## TaWS$_4$ (R3m), As$_{\mathrm{S}}$ (site 4 of 4), substitution level 1/16
mBEEF results
average DOS within approximately ±0.4 eV of the Fermi level: 0.335 states/eV per atom

## KAlS$_2$ (C2)
r2SCAN results
lattice constant a: 12.12 Å
unit-cell parameter b: 7.044 Å
c-axis length: 5.830 Å

## TlSe-type InGaSe2 (I4/mcm)
r²SCAN+D3(BJ)-ATM results
cell volume per atom: 25.3 Å3/atom

## (10-10) Ba$_6$Pt$_2$Au surface (P-31m), 6.8 Å thin film
PBEsol results
average DOS within approximately ±0.2 eV of the Fermi level: 0.722 states/eV per atom

## Ti$_4$TaV$_3$C$_4$ (R3m), neutral v$_{\mathrm{C}}$ (next to 3 Ti and 3 V), supercell size: 24 atoms, reference: pure elements
HSE06 results
remark: doubtful: it includes the strain energy of another functional's geometry
defect formation enthalpy ΔH$_f$: 2.74 eV

## (100) ScAsTe surface (P4/nmm), 9.7 Å thin film
PBEsol results
average DOS within approximately ±0.2 eV of the Fermi level: 0.424 states/eV per atom

## In$_3$Se$_4$ (C2/m)
r2SCAN results
formation energy per atom: -0.62 eV atom⁻¹

## CaSc$_2$Pt$_3$ (P4/mmm)
PBEsol results
average DOS within approximately ±0.4 eV of the Fermi level: 0.500 states/eV per atom

## Hf$_4$MoGe$_3$ (I4/mcm)
PET-OMAD-S (machine-learned potential) results
K$_0$: 144 GPa

## VAl12 (Im-3), Ge substituting for Al, 1 in 24
HSE06 results
ΔE$_{sub}$: 0.03 eV

## ordered PbS$_{0.2}$Se$_{0.6}$Te$_{0.2}$ (Cm), neutral V$_{\mathrm{Pb}}$ (next to 2 S, 3 Se and 1 Te), supercell size: 30 atoms, reference: pure elements
SCAN+rVV10 results
remark: doubtful: it includes the strain energy of another functional's geometry
defect formation enthalpy ΔH$_f$: 2.11 eV

## MoZn3 (P63/mmc), (0001) surface, 11.1 Å film
SG4 results
remark: doubtful: it includes the strain energy of another functional's geometry
surface energy per unit area: 1.94 J/m^2

## (0001) PtNi$_2$Sn$_4$ surface (R-3m), 8.9 Å thin film
HSE06 results
average DOS within approximately ±0.2 eV of the Fermi level: 0.435 states/eV per atom

## Pd$_5$Au (C2/m)
PBEsol results
minimum optical phonon frequency ω$_{min}$ at the Γ point (imaginary modes negative): 98.18 cm^-1

## hexagonal Ga$_2$S$_3$, Pb$_{\mathrm{Ga}}$ (site 2 of 2), substitution level 1/12
LDA results
calculated max. energy gap near E$_F$: 1.272 eV
calculated ε(lowest unoccupied) − ε(highest occupied): 0.000 eV
expt.: undoped Ga2S3 (Cc): band gap 3.2 eV

## (101) tetragonal U$_3$Si surface, 7.3 Å thin film
PBEsol results
average DOS within approximately ±0.2 eV of the Fermi level: 2.873 states/eV per atom

## Ti$_3$Mo$_4$RuN$_8$ (Cm), neutral V$_{\mathrm{N}}$ (site 3 of 8), 32-atom host supercell
HISS results
average DOS within approximately ±0.4 eV of the Fermi level: 0.199 states/eV per atom

## Ca$_3$AuAl$_3$Ge$_2$ (P31m), Zn$_{\mathrm{Al}}$, substitution level 1/9
PBEsol results
average DOS within approximately ±0.4 eV of the Fermi level: 0.182 states/eV per atom

## (10-10) Sc$_4$AgCu$_2$Ga surface (R-3m), 5.4 Å thin film
PBEsol results
surface energy per unit area: 1.51 J/m^2

## (11-20) Ti$_3$AgTe$_6$ surface (R-3), 13.1 Å thin film
PBEsol results
mean nearest-neighbour distance: 2.691 Å
z$_{max}$ − z$_{min}$ of the slab's atomic positions: 12.39 Å
shortest interatomic contact: 2.586 Å

## K$_3$ScTa$_2$O$_9$ (P-3m1)
vdW-DF results
average DOS within approximately ±0.4 eV of the Fermi level: 0.559 states/eV per atom

## Hf$_2$NbGe (P4/mmm), neutral Hf$_{\mathrm{Ge}}$, supercell size: 32 atoms, reference: pure elements
AM05 results
remark: doubtful: it includes the strain energy of another functional's geometry
defect formation enthalpy ΔH$_f$: 2.04 eV

## SrNi$_2$Si$_2$N (I4/mmm)
r2SCAN results
formation energy per atom: -0.83 eV atom⁻¹

## In$_3$Al$_4$P$_2$As$_5$ (Cm), neutral V$_{\mathrm{Al}}$ (site 1 of 4), 42-atom host supercell
HSE12 results
remark: doubtful
calculated max. energy gap near E$_F$: 1.184 eV
total spin moment m$_s$ of the cell: 3 Bohr magnetons
largest on-site spin moment: 0.289 Bohr magnetons

## (11-20) Ag$_3$Cu$_2$Al$_3$ surface (R3m), 7.1 Å thin film
BEEF-vdW results
remark: doubtful: it includes the strain energy of another functional's geometry
surface energy per unit area: 0.99 J/m^2

## MgNi$_6$Ga$_8$ (R-3)
r2SCAN results
cell volume per atom: 13.8 Å3/atom

## Hf$_2$Sb (I4/mmm), Si$_{\mathrm{Sb}}$, substitution level 1/16
HSE12s results
average DOS within approximately ±0.4 eV of the Fermi level: 0.568 states/eV per atom

## Rh$_3$Ni (Pm-3m), Zn$_{\mathrm{Ni}}$, substitution level 1/8
r2SCAN results
average DOS within approximately ±0.4 eV of the Fermi level: 1.107 states/eV per atom
degree of spin polarisation around E$_F$: -24.67 %
largest on-site spin moment: 1.021 Bohr magnetons

## LiScRhSb (F-43m), Ru$_{\mathrm{Rh}}$, substitution level 1/8
MS0 results
remark: doubtful: it includes the strain energy of another functional's geometry
ΔE$_{sub}$: 1.21 eV

## Sr$_3$InAlSi$_2$ (Imm2)
LDA results
average DOS within approximately ±0.2 eV of the Fermi level: 0.299 states/eV per atom

## Al$_6$As$_5$Sb (R3), neutral Sb$_{\mathrm{As}}$ (site 3 of 3), 48-atom host supercell
PBEsol results
calculated max. energy gap near E$_F$: 1.206 eV
calculated ε(lowest unoccupied) − ε(highest occupied): 1.206 eV

## InClBr2 (C2), sheet, 2 layers
HSE06+D3 results
calculated E$_g$^dir: 4.398 eV